| compound | symmetry | system | theory | remark | result |
|---|---|---|---|---|---|
| GaAlTeO6 | P-421m | - | SevenNet-l3i5 (machine-learned potential) | - | formation energy from the elements -1.80 eV per atom |
| ordered WS1.5Se0.5 | P3m1, no. 156 | vanadium on the W site (next to 6 S), doped with 25% vanadium | HSE06 hybrid DFT | doubtful: the step to a band edge, which was taken from another method's bands, may not hold here | calculated E_LUMO − E_HOMO 0.000 eV |
| orthorhombic PtSi | Pnma | - | DFT (PBEsol) | - | density of states at the Fermi level 0.218 states/eV per atom |
| CdHg2S3 | P3m1, no. 156 | neutral S interstitial (S(i)), 24 atoms per supercell | DFT-LDA | - | calculated widest band gap in the vicinity of the Fermi level 0.317 eV; calculated E_LUMO − E_HOMO 0.317 eV |